Simulation summary

Formula, Case, Theory, Remark, Oxygen-17 quadrupolar coupling C_Q [MHz]
"a-InGaZnO4 (low density, 5.53 g/cc)", "O atom (bonded to 1 Ga and 3 Zn at 1.89 to 2.20 Å), defect-free, melt-quenched sample 3", r2SCAN with semicore states, such values missed their lab check; a learned potential made the glass, -1.75